formula; space group; system; functional; remark; lowest principal value of the elastic dipole (positive if it expands the crystal) (charge -1, Fermi level at the valence band top) [eV]; middle principal value of the elastic dipole (positive if it expands the crystal) (charge -1, Fermi level at the valence band top) [eV]; highest principal value of the elastic dipole (positive if it expands the crystal) (charge -1, Fermi level at the valence band top) [eV]
wurtzite AlN; P63mc; B on Al's site next to Y on Al's site, in its lowest form at each charge; r²SCAN; not checked against measurements; -3.1; 10.8; 29.6